r²SCAN with semicore states predicts that a Zn atom (bonded to 5 O at 1.97 to 2.28 Å) in a-InGaZnO$_4$ (cooling rate 270 K/ps) (defect-free, quenched sample 7) (remark: such values missed their lab check; a learned potential made the glass) has a ⁶⁷Zn quadrupole coupling constant (C_Q) of -16.3 MHz.